Calculated properties

Compound	Symmetry	Functional	Remark	Formation energy [eV/atom]
ordered PbS0.5Se0.5	P4/nmm, No. 129	DFT (LDA)	doubtful: it includes the strain energy of another functional's geometry	-0.54
Pb2CuH6	I4/mmm	PET-OMAD-S (machine-learned potential)	doubtful: it relaxed to a cell whose proportions differ from the given one's by over 8%	0.33
K2CaH2I2	P4/mmm, No. 123	SevenNet-0+D3(BJ) (machine-learned potential)	-	-1.14
ordered Sc0.5Ga0.5N	P3m1, No. 156	PET-MAD-S 1.6 (machine-learned potential)	-	-1.20